DFT results

r²SCAN gives Pd5Fe3 (Cmmm) a total magnetic moment per atom of 1.45 μB per atom.

r²SCAN gives ordered W0.25Mo0.75N2 (P-6m2) a total magnetic moment per atom of 0.00 μB per atom.

HSE predicts that NbPtLaO6 (P21/c) has a total magnetic moment per atom of 0.00 μB per atom.

r²SCAN gives Ir4B (Pmmn) a total magnetic moment per atom of 0.00 μB per atom.

r²SCAN gives InAuBaO4 (P-4) a total magnetic moment per atom of 0.00 μB per atom.

r2SCAN+rVV10 predicts that Cu2NiGeP4 (I4/mmm) has a total magnetic moment per atom of 0.00 μB per atom.

r²SCAN predicts that vanadium arsenide (VAs) (P63/mmc) has a total magnetic moment per atom of 0.00 μB per atom.

r²SCAN gives GaY2LaO6 (Pna21) a total magnetic moment per atom of 0.00 μB per atom.

r²SCAN gives beta-platinum(IV) oxide (Pnnm) a total magnetic moment per atom of 0.00 μB per atom.

r2SCAN+U predicts that Ni5O8 (R-3m) has a total magnetic moment per atom of 0.00 μB per atom.

r2SCAN+U gives Ti2Si2O7 (C2/m) a total magnetic moment per atom of 0.00 μB per atom.

r²SCAN predicts that CoSiO4 (I-4) has a total magnetic moment per atom of 0.00 μB per atom.

r2SCAN+D4 gives (C2H5ON)(As4O6) (P-1) a total magnetic moment per atom of 0.00 μB per atom.

r²SCAN gives ordered In0.5Ga1.5O3 (P63/mcm) a total magnetic moment per atom of 0.00 μB per atom.

r2SCAN+rVV10 predicts that cadmium selenide (CdSe) (P42/mnm) has a total magnetic moment per atom of 0.00 μB per atom.

r2SCAN+rVV10 predicts that NbSn2Te6 (Pc) has a total magnetic moment per atom of 0.00 μB per atom.

r2SCAN+rVV10 predicts that AgNi3As3 (C2/m) has a total magnetic moment per atom of 0.00 μB per atom.

HSE gives Tc3Sr2BaO9 (I4/mmm) a total magnetic moment per atom of 0.00 μB per atom.

r2SCAN+D4 predicts that tungsten diiodide dioxide (WO2I2) (I4/m) has a total magnetic moment per atom of 0.00 μB per atom.

r²SCAN predicts that Al2VLa (Cmcm) has a total magnetic moment per atom of 0.00 μB per atom.

r²SCAN gives RuSnBaO5 (P-6m2) (remark: the magnetic order is undecided) a total magnetic moment per atom of 0.12 μB per atom.

r²SCAN gives Nb4Li3Na12O16 (I-43m) (remark: the magnetic order is undecided) a total magnetic moment per atom of 0.09 μB per atom.

r2SCAN+rVV10 predicts that InZnAg2 (Pmmn) has a total magnetic moment per atom of 0.00 μB per atom.

r2SCAN+rVV10 predicts that AgCrVSe4 (P4122) has a total magnetic moment per atom of 0.59 μB per atom.